Calculated properties

Task: estimate the GW (G0W0@PBE) result for Na₂PtH₆ (space group Fm-3m) ((001) biaxial strain, ε = +2%).
Answer: calculated Eg^dir 6.577 eV